Q: What does PBEsol give for K8NaLi3P4 (Imm2, No. 44)?
A: The crystallographic density Dx is 1.802 g cm⁻³, the mean nearest-neighbor separation is 3.034 Å, the a-axis length is 4.914 Å, the unit cell dimension b is 21.22 Å, the c-axis length is 8.493 Å and the average nearest-neighbor distance around Na (CN = 3) is 2.900 Å.

Q: What does PBEsol give for U2Co3Ge (P6_3/mmc, No. 194)?
A: The formation energy from the elements is -0.38 eV/atom.

Q: What does LDA give for the In2B2PAs3 (010) surface (Cm, No. 8) (5.6 Å thick layer) (remark: doubtful: it includes the strain energy of another functional's geometry)?
A: The surface energy γ is 0.45 J/m^2.

Task: estimate the optB88-vdW result for the neutral Nb_i defect in ScAlNb2O8 (Cm, No. 8) (36-atom simulation cell).
Answer: calculated widest band gap in the vicinity of the Fermi level 2.669 eV and calculated energy gap between occupied and unoccupied states 0.000 eV

Q: What does PBEsol give for Zr substituting for Hf (12-fold site) in Hf6VAs2 (P31m) (1 in 18)?
A: The density of states N(E) averaged over approximately EF ± 0.4 eV is 0.745 states/eV per atom.

Task: estimate the LDA result for the RhCo4 (10-11) surface (R-3m, No. 166) (8.8 Å thick layer).
Answer: density of states N(E) averaged over approximately EF ± 0.2 eV 1.403 states/eV per atom, near-EF spin polarization -40.61 % and maximum site-projected spin moment 1.797 μ_B

Q: What does r2SCAN give for the Sn_Y defect in M'-type YTaO4 (sublattice concentration 1/4)?
A: The total spin moment ms of the cell is 1 μ_B and the maximum site-projected spin moment is 0.242 μ_B.

Task: estimate the LDA result for a (110) film of Y5Te (about 13 Å thick, with Lu for the outermost Y).
Answer: work function Φ 3.21 eV

Q: What does r2SCAN give for the neutral C_i defect in Ca3HfPd4 (P4/mmm, No. 123) (32-atom simulation cell, with respect to the elemental phases) (remark: doubtful)?
A: The defect formation energy is 0.13 eV.

Q: What does HSE06 give for Y3Ta6ON11 (Cm, No. 8) (dopants on mutually distant sites)?
A: The density of states N(E) averaged over approximately EF ± 0.4 eV is 0.170 states/eV per atom.

Task: estimate the r2SCAN result for the (010) surface of Pb3S2Se (C2/c) (6.3 Å film).
Answer: surface energy γ 0.61 J/m^2

Q: What does r2SCAN give for Ag substituting for Ru (site 2 of 4) in Ru2Co4Cu (P3m1) (25% Ag)?
A: The density of states N(E) averaged over approximately EF ± 0.4 eV is 0.851 states/eV per atom, the near-EF spin polarization is -30.46 %, the total spin moment ms of the cell is 14.27 μ_B and the maximum site-projected spin moment is 1.957 μ_B.

Q: What does r2SCAN give for Y3SeS2 (P-3m1, No. 164)?
A: The a-axis length is 3.961 Å and the c-axis length is 9.719 Å.

Q: What does HISS give for the Ti3Cu2 (110) surface (I4/mmm, No. 139) (4.3 Å thick layer)?
A: The work function Φ is 4.34 eV.

Q: What does HSE06 give for the (101) surface of Au5Ag4Ge (P4/mmm) (5.7 Å film) (remark: doubtful)?
A: The work function Φ is 4.65 eV.

Q: What does r2SCAN give for Fe substituting for Ge in chalcopyrite CdGeAs2 (I-42d) (1 in 8)?
A: The a-axis length is 5.955 Å, the c-axis length is 11.36 Å, the average distance from the dopant site to its 4 nearest neighbors is 2.385 Å and the lattice volume change on a per-atom basis is -0.505 %.

Q: What does r2SCAN give for Y6In2O (Fm-3m)?
A: The a-axis length is 9.688 Å.

Task: estimate the r2SCAN result for Pb substituting for Mg in Mg2Rh2Al (P4/mbm) (1 in 12).
Answer: a-axis length 6.311 Å, c-axis length 4.156 Å, average distance from the dopant site to its 15 nearest neighbors 3.079 Å and lattice volume change on a per-atom basis 1.120 %

Task: estimate the PET-OMAD-S (machine-learned potential) result for the Ca2PdAu (110) surface (Fm-3m, No. 225) (10.0 Å thick layer).
Answer: surface energy γ 0.62 J/m^2

Task: estimate the HSE06 result for the neutral V_Si defect in Cs2ZnSi (Cmcm, No. 63) (32-atom simulation cell) (remark: doubtful: a hybrid seldom loses a moment, so this one has probably kept a false state from its start).
Answer: calculated widest band gap in the vicinity of the Fermi level 0.394 eV, total spin moment ms of the cell 0.000 μ_B and maximum site-projected spin moment 0.000 μ_B

Q: What does r2SCAN give for the Ir_Si defect in Hf2Si (I4/mcm, No. 140) (sublattice concentration 1/8)?
A: The a-axis length is 6.534 Å, the c-axis length is 5.228 Å, the average distance from the dopant site to its 10 nearest neighbors is 2.758 Å and the lattice volume change on a per-atom basis is 0.748 %.

Task: estimate the PBEsol result for an ultrathin sheet of In4S5Br (near configuration) (remark: doubtful).
Answer: ionization potential (IP) 5.17 eV

Q: What does vdW-DF-C09 give for Ti2W5 (Fmmm, No. 69)?
A: The density of states N(E) averaged over approximately EF ± 0.4 eV is 0.847 states/eV per atom.

Task: estimate the BLYP result for the neutral Rh_i defect in Cs3RhF6 (R-3, No. 148) (30-atom simulation cell).
Answer: total spin moment ms of the cell 1 μ_B and maximum site-projected spin moment 0.776 μ_B